Computed values

Formula; System; Method; Remark; ΔEf(min) + ΔEm(long-range) for charge state +1 [eV]
hydrogen interstitial (H_i) in a-In-Al-Zn-O with In:Al:Zn = 3:1:2; sample-averaged, Fermi level at the conduction band minimum (n-type limit), ½H2 reference; HSE06; "a learned potential made the glass; the activation energy is too high, to judge by measurements on In-Ga-Zn oxides"; 0.23
H interstitial in low-density amorphous InGaZnO4 (4.75 g/cm³); sample-averaged, Fermi level at the conduction band minimum (n-type limit), ½H2 reference; HSE06 (relaxed in HSE06); "a learned potential made the glass; the activation energy is too high, to judge by measurements"; 0.52
H interstitial in amorphous In-Zn-O (In:Zn = 2:1); N = 168 atoms, sample 3, EF − E_CBM = 0, with respect to ½H2; HISS; "a learned potential made the glass; the activation energy is too high, to judge by measurements"; 0.10
hydrogen interstitial (H_i) in a-In-Ga-Sn-O with In:Ga:Sn = 4:1:1; N = 155 atoms, sample 2, EF − E_CBM = 0, with respect to ½H2; HSE06; "a learned potential made the glass; the activation energy is too high, to judge by measurements on In-Ga-Zn oxides"; -0.22
hydrogen interstitial (H_i) in a-In-Ga-Mg-O with In:Ga:Mg = 1:1:1; N = 154 atoms, sample 6, EF − E_CBM = 0, with respect to ½H2; HSE06; "a learned potential made the glass; the activation energy is too high, to judge by measurements on In-Ga-Zn oxides"; 0.67